First-principles data

With DFT (LDA), we obtain for the (11-20) surface of CaZn (R-3m) (10.9 Å film) (remark: doubtful: it includes the strain energy of another functional's geometry) an E_surf of 0.84 J/m2. Calculations on a Ga-for-Si substitution (GaSi) (site 3 of 3) in MnPt3Si4Sr2 (P-4m2, #115) (25% Ga) with DFT-r2SCAN yield an average DOS within approximately ±0.4 eV of the Fermi level of 0.454 states/eV per atom, a spin polarization near EF of -2.71 %, a total spin magnetic moment of the cell of 3.133 Bohr magnetons and a highest spin magnetic moment among all atomic sites of 3.619 Bohr magnetons. Calculations on AgAuCoY8 (Cm, #8) with MS-B86bl yield a V/N of 26.9 Å3/atom. With MACE-MPA-0 (machine-learned potential), we obtain for CdO8Zn3 (R-3, #148) a V/N of 10.9 Å3/atom. With DFT (LDA), we obtain for a neutral Y vacancy defect (VY) in Rh4Si2Y (P42/mnm, #136) (28-atom cell, from the pure elements) (remark: doubtful: it includes the strain energy of another functional's geometry) a formation enthalpy of 5.13 eV. With BEEF-vdW, we obtain for the (010) Bi2O4Zn surface (C2/m, #12) (6.8 Å film) a conduction band minimum below the vacuum level of 3.32 eV. Calculations on the (11-20) Mg2NiSi surface (P63/mmc, #194) (8.2 Å film) with DFT-HSE06 yield a work function Φ of 4.08 eV. With DFT-HSE06, we obtain for AlAs3In3P (Pmm2, #25) a calculated largest gap near EF of 1.034 eV and a calculated energy gap between occupied and unoccupied states of 1.034 eV. Calculations on the neutral N interstitial (N_{i}) in BLa2Pd4Pt2 (I4/mmm, #139) (36-atom cell) with DFT-HSE06 yield an average DOS within approximately ±0.4 eV of the Fermi level of 0.225 states/eV per atom. With PET-OMat-S (machine-learned potential), we obtain for GaGe3Ta4V4 (P2/m, #10) a bulk modulus K of 184 GPa. With optB88-vdW, we obtain for neutral interstitial O (O_{i}) in LiO8Sb3 (P21/c, #14) (48-atom cell, from the pure elements) (remark: doubtful: it includes the strain energy of another functional's geometry) a formation enthalpy of 2.17 eV. Calculations on the (010) CuHg2InSe4 surface (Cm, #8) (10.5 Å film) with DFT-HSE06 yield a conduction band minimum below the vacuum level of 4.32 eV. Calculations on the (110) Nb2O7Sr2 surface (C2/m, #12) (5.6 Å film) with DFT-PBEsol yield a conduction band minimum below the vacuum level of 2.54 eV. With DFT-HSE06, we obtain for IO2PbSb (Cmcm, #63) a bulk modulus K of 44 GPa. With vdW-DF-C09, we obtain for MoO6W (P-1, #2) a calculated band gap of 1.39 eV. When B (β-rhombohedral, R-3m) is measured, the band gap is 1.56 eV (from band scheme based on experiment). Calculations on the (10-11) α-B surface (8.0 Å film) with WC yield a calculated band gap of 0.00 eV. Calculations on a Pb-for-Ag substitution (PbAg) (next to 10 Ag and 2 Sn) in Ag5Sn (R32, #155) (1 in 20) with DFT-r2SCAN yield a substitutional energy of 0.46 eV. Calculations on MgPdRhZn (F-43m, #216) with MVS yield a calculated band gap of 0.00 eV. With DFT-PBEsol, we obtain for the (001) Al8Ga2V surface (P-1, #2) (13.9 Å film) an average nearest-neighbor distance of 2.705 Å, a geometric slab thickness excluding atomic radii of 12.81 Å and a minimum distance between any two atoms of 2.682 Å. With OFR2, we obtain for a Ti-for-Zr substitution (TiZr) in PdPtZr6 (Pm-3, #200) (1 in 24) an average DOS within approximately ±0.4 eV of the Fermi level of 1.133 states/eV per atom. With DFT-r2SCAN, we obtain for a (10-10) surface slab of CuIn (about 11 Å thick, with Sn for the outermost In) a work function Φ of 4.54 eV. Calculations on an Ag-for-vanadium substitution (Ag_{V}) in O4ScV (C2/c, #15) (1 in 4) with DFT-HSE06 yield a lattice parameter c of 10.55 Å, a ⟨d⟩ from the doped site to its 4 NNs of 1.944 Å and a lattice volume change on a per-atom basis of 0.670 %. Calculations on the (0001) Co3Ge2Zn2 surface (R-3m, #166) (12.9 Å film) with DFT-PBEsol yield an E_surf of 1.52 J/m2. Calculations on the (11-20) surface of CsYMnBr6 (P312) (3.5 Å film) with DFT-PBEsol yield a conduction band minimum below the vacuum level of 3.40 eV.